compound  case  method  remark  result
indium zinc oxide (amorphous, 1 In per 5 Zn)  O atom (bonded to 4 Zn; to 5 Zn without the defect; 3.43 Å from the defect) at interstitial H (charge +1; as a hydroxyl; nearest metals Zn at 2.4 Å, Zn at 2.4 Å, Zn at 2.6 Å, Zn at 2.7 Å and Zn at 2.7 Å)  HSE06 on r²SCAN geometries  such values missed their lab check; a learned potential made the glass  ¹⁷O quadrupole coupling constant (C_Q) 1.92 MHz
amorphous In-Zn oxide (In:Zn = 1:3)  O atom (bonded to 1 In and 3 Zn; 2.96 Å from the defect) at an O vacancy holding one H (charge -1; as H on metal; the missing O was bonded to 1 In and 3 Zn; nearest metals Zn at 1.5 Å, Zn at 2.0 Å, Zn at 2.1 Å, In at 2.1 Å and In at 3.5 Å)  r2SCAN  such values missed their lab check; a learned potential made the glass; it may ionize in a larger cell; metals trap two of the electrons, and in HSE06 such forms are almost never as stable as charge +1  ¹⁷O quadrupole coupling constant (C_Q) -2.70 MHz; electric field gradient asymmetry parameter 0.11
indium zinc oxide (amorphous, 2 In per 1 Zn)  O atom (bonded to 1 In and 3 Zn; 2.49 Å from the defect) at an O vacancy (charge +2; the missing O was bonded to 1 In and 3 Zn; nearest metals Zn at 2.0 Å, Zn at 2.0 Å, Zn at 2.3 Å, In at 2.7 Å and In at 3.3 Å)  LAK on r²SCAN geometries  such values missed their lab check; a learned potential made the glass  ¹⁷O quadrupole coupling constant (C_Q) 2.42 MHz
amorphous phase of InGaZnO4 (270 K/ps quench)  O atom (bonded to 1 In and 2 Ga; 3.86 Å from the defect) at interstitial H (charge -1; as a hydroxyl; nearest metals Ga at 2.5 Å, In at 2.7 Å, Zn at 3.0 Å, In at 3.4 Å and In at 3.5 Å)  HSE06 on r²SCAN geometries  such values missed their lab check; a learned potential made the glass; it may ionize in a larger cell; metals trap two of the electrons, and in HSE06 such forms are almost never as stable as charge +1  ¹⁷O quadrupole coupling constant (C_Q) 5.23 MHz
amorphous In-Ga-Zn oxide (In:Ga:Zn = 2:1:1)  O atom (bonded to 2 In and 1 Ga; 3.19 Å from the defect) at interstitial H (charge -1; as H on metal; nearest metals In at 1.9 Å, In at 2.0 Å, Ga at 3.2 Å, Ga at 3.3 Å and In at 3.3 Å)  LAK on r²SCAN geometries  such values missed their lab check; a learned potential made the glass; usually not the lowest form at this charge  ¹⁷O quadrupole coupling constant (C_Q) 5.62 MHz
amorphous In-Ga-Zn-O (In:Ga:Zn = 2:2:1)  O atom (of a hydroxyl; neighbours Ga at 1.92 Å (which has 5 O), In at 2.29 Å (6 O), In at 2.43 Å (5 O); H at 1.004 Å; 1.0 Å from the defect) at interstitial H (charge -1; as a hydroxyl; nearest metals Ga at 2.4 Å, Zn at 2.6 Å, Zn at 2.6 Å, In at 2.8 Å and Ga at 2.9 Å)  r2SCAN  such values missed their lab check; a learned potential made the glass; it may ionize in a larger cell; metals trap two of the electrons, and in HSE06 such forms are almost never as stable as charge +1; the sign means little, as η is near 1  ¹⁷O quadrupole coupling constant (C_Q) -4.06 MHz; electric field gradient asymmetry parameter 0.95
indium zinc oxide (amorphous, 1 In per 2 Zn)  O atom (bonded to 2 In and 2 Zn; 2.62 Å from the defect) at interstitial H (charge -1; as a hydroxyl; nearest metals Zn at 2.5 Å, Zn at 2.5 Å, Zn at 2.6 Å, Zn at 2.6 Å and In at 2.7 Å)  LAK on r²SCAN geometries  such values missed their lab check; a learned potential made the glass; it may ionize in a larger cell; metals trap two of the electrons, and in HSE06 such forms are almost never as stable as charge +1; the sign means little, as η is near 1  ¹⁷O quadrupole coupling constant (C_Q) 1.44 MHz
amorphous In-Ga oxide (In:Ga = 1:2)  O atom (bonded to 3 Ga; 2.29 Å from the defect) at an O vacancy holding two H (charge 0; as two H on metals; the missing O was bonded to 4 Ga; nearest metals Ga at 1.6 Å, Ga at 2.1 Å, Ga at 2.3 Å, Ga at 2.3 Å and Ga at 3.2 Å)  HSE06 on r²SCAN geometries  such values missed their lab check; a learned potential made the glass  ¹⁷O quadrupole coupling constant (C_Q) 5.65 MHz